{"formula": "Pnma LaFeO3(100) on P-4m2 AlGaAs2(112) [zincblende (110)]", "xc": "r²SCAN+rVV10", "work of separation W_sep [J/m^2]": 1.65, "shortest interfacial contact distance [Å]": 1.80, "dipole potential step across the interface [eV]": -1.64}
{"formula": "tetragonal ZrO2(001) on top of Cu2ZnGeS4(001)", "xc": "r²SCAN+rVV10", "work of separation W_sep [J/m^2]": 0.913, "shortest interfacial contact distance [Å]": 2.07, "dipole potential step across the interface [eV]": -0.235}
{"formula": "SiC(100) (F-43m) on top of Ba2OTe(001)", "xc": "r²SCAN+rVV10", "work of separation W_sep [J/m^2]": 1.05, "shortest interfacial contact distance [Å]": 2.55, "dipole potential step across the interface [eV]": 2.28}
{"formula": "Fm-3m Pd(100) on I41/a BaWO4(001)", "xc": "r²SCAN+rVV10", "remark": "this method failed a lab check: work of separation", "work of separation W_sep [J/m^2]": 0.866}
{"formula": "Al2TiO5(010) on top of rhombohedral GeTe(11-20)", "xc": "r²SCAN+rVV10", "work of separation W_sep [J/m^2]": 0.366, "shortest interfacial contact distance [Å]": 2.04, "dipole potential step across the interface [eV]": 0.0209}
{"formula": "I4/mmm In(110) on P6/mmm ZrB2(10-11)", "xc": "r²SCAN+rVV10", "work of separation W_sep [J/m^2]": 1.85, "shortest interfacial contact distance [Å]": 2.31, "contact potential difference Φ(In) − Φ(ZrB2) [eV]": -0.0973}
{"formula": "Ag2BaSnSe4(001) on top of B6O(01-12)", "xc": "r²SCAN+rVV10", "work of separation W_sep [J/m^2]": 1.76, "shortest interfacial contact distance [Å]": 2.10, "dipole potential step across the interface [eV]": -0.323}
{"formula": "ThNi2(10-10) on top of CdTe(110)", "xc": "r²SCAN+rVV10", "remark": "this method failed a lab check: work of separation", "work of separation W_sep [J/m^2]": 2.03}
{"formula": "WN(10-10) on top of HfRu(100)", "xc": "r²SCAN+rVV10", "work of separation W_sep [J/m^2]": 4.29, "shortest interfacial contact distance [Å]": 2.09, "contact potential difference Φ(WN) − Φ(HfRu) [eV]": 0.650}
{"formula": "AuBr(001) on top of AlAs(110)", "xc": "r²SCAN+rVV10", "work of separation W_sep [J/m^2]": 0.178, "shortest interfacial contact distance [Å]": 3.42, "dipole potential step across the interface [eV]": 0.000244}
{"formula": "Fm-3m Ir2P(100) on Fm-3m LuS(100)", "xc": "r²SCAN+rVV10", "work of separation W_sep [J/m^2]": 3.98, "shortest interfacial contact distance [Å]": 2.86, "contact potential difference Φ(Ir2P) − Φ(LuS) [eV]": 2.83}
{"formula": "MgAg(100) on top of c-BN(110)", "xc": "r²SCAN+rVV10", "remark": "this method failed a lab check: work of separation", "work of separation W_sep [J/m^2]": 0.822}
{"formula": "MoSi2(110) on top of RhTe(10-10)", "xc": "r²SCAN+rVV10", "work of separation W_sep [J/m^2]": 2.20, "shortest interfacial contact distance [Å]": 2.26, "contact potential difference Φ(MoSi2) − Φ(RhTe) [eV]": -0.604}
{"formula": "InGaO3(11-20) on top of FeAs2(101)", "xc": "r²SCAN+rVV10", "work of separation W_sep [J/m^2]": 1.43, "shortest interfacial contact distance [Å]": 1.83, "dipole potential step across the interface [eV]": -0.894}
{"formula": "Cu(100) on top of CdUO4(010)", "xc": "r²SCAN+rVV10", "remark": "this method failed a lab check: work of separation", "work of separation W_sep [J/m^2]": 1.22}
{"formula": "I41/amd Sn(110) on Fd-3m LiGa(111), fit 4", "xc": "r²SCAN+rVV10", "work of separation W_sep [J/m^2]": 1.19, "shortest interfacial contact distance [Å]": 2.70, "contact potential difference Φ(Sn) − Φ(LiGa) [eV]": 1.48}
{"formula": "TiGe2(010) on top of Ir2P(111)", "xc": "r²SCAN+rVV10", "work of separation W_sep [J/m^2]": 3.06, "shortest interfacial contact distance [Å]": 2.39, "contact potential difference Φ(TiGe2) − Φ(Ir2P) [eV]": -0.441}
{"formula": "AgBr(110) on top of Ag2SO4(011)", "xc": "r²SCAN+rVV10", "work of separation W_sep [J/m^2]": 0.908, "shortest interfacial contact distance [Å]": 2.36, "dipole potential step across the interface [eV]": 0.142}
{"formula": "TiAlN2(001) [rock salt (100)] on top of InGaZnO4(11-20)", "xc": "r²SCAN+rVV10", "remark": "this method failed a lab check: work of separation", "work of separation W_sep [J/m^2]": 2.19}
{"formula": "TlErS2(0001) on top of SrTiO3(100)", "xc": "r²SCAN+rVV10", "work of separation W_sep [J/m^2]": 0.232, "shortest interfacial contact distance [Å]": 3.12, "dipole potential step across the interface [eV]": 0.290}
{"formula": "TaO2(100) on top of CsPbCl3(110)", "xc": "r²SCAN+rVV10", "remark": "this method failed a lab check: work of separation", "work of separation W_sep [J/m^2]": 0.705}
{"formula": "I41md NbP(103) on Ia-3 Lu2O3(110)", "xc": "r²SCAN+rVV10", "remark": "this method failed a lab check: work of separation", "work of separation W_sep [J/m^2]": 1.39}
{"formula": "Pd2Si(11-21) on top of BaAg2(011)", "xc": "r²SCAN+rVV10", "work of separation W_sep [J/m^2]": 1.76, "shortest interfacial contact distance [Å]": 2.66, "contact potential difference Φ(Pd2Si) − Φ(BaAg2) [eV]": 2.73}
{"formula": "Al(111) on top of MnBi(10-10)", "xc": "r²SCAN+rVV10", "work of separation W_sep [J/m^2]": 1.01, "shortest interfacial contact distance [Å]": 2.67, "contact potential difference Φ(Al) − Φ(MnBi) [eV]": -0.273}
{"formula": "Ti3SiC2(0001) on top of cubic TaN(100), coincidence cell 2", "xc": "r²SCAN+rVV10", "work of separation W_sep [J/m^2]": 3.82, "shortest interfacial contact distance [Å]": 2.02, "contact potential difference Φ(Ti3SiC2) − Φ(TaN) [eV]": 1.74}
{"formula": "P4/mmm FeNi(101) on Fm-3m TiN(100)", "xc": "r²SCAN+rVV10", "work of separation W_sep [J/m^2]": 2.47, "shortest interfacial contact distance [Å]": 2.02, "contact potential difference Φ(FeNi) − Φ(TiN) [eV]": 2.16}
{"formula": "Cu6Sn5(001) on top of FePt(100)", "xc": "r²SCAN+rVV10", "work of separation W_sep [J/m^2]": 3.41, "shortest interfacial contact distance [Å]": 2.52, "contact potential difference Φ(Cu6Sn5) − Φ(FePt) [eV]": -0.125}
{"formula": "BiOF(001) on top of SrTa2O6(001)", "xc": "r²SCAN+rVV10", "work of separation W_sep [J/m^2]": 0.989, "shortest interfacial contact distance [Å]": 2.14, "dipole potential step across the interface [eV]": -0.248}
{"formula": "C2/m Sr2Ru3O10(10-1) on P4/mmm FePt(100)", "xc": "r²SCAN+rVV10", "work of separation W_sep [J/m^2]": 3.57, "shortest interfacial contact distance [Å]": 1.87, "contact potential difference Φ(Sr2Ru3O10) − Φ(FePt) [eV]": 1.79}
{"formula": "Al(111) on top of Pt2Si3(0001), coincidence cell 3", "xc": "r²SCAN+rVV10", "work of separation W_sep [J/m^2]": 2.62, "shortest interfacial contact distance [Å]": 2.45, "contact potential difference Φ(Al) − Φ(Pt2Si3) [eV]": -0.228}
{"formula": "Mg(0001)/rock salt-structured HfC(001)", "xc": "r²SCAN+rVV10", "work of separation W_sep [J/m^2]": 1.64, "work of adhesion W_ad (at most 2γ_metal) [J/m^2]": 1.33, "contact angle (CA) [deg]": 0, "equilibrium interfacial distance d_0 [Å]": 2.37}
{"formula": "P-6m2 LiPd(10-11) on I41/amd Sn(101), fit 4", "xc": "r²SCAN+rVV10", "work of separation W_sep [J/m^2]": 1.88, "shortest interfacial contact distance [Å]": 2.59, "contact potential difference Φ(LiPd) − Φ(Sn) [eV]": -0.415}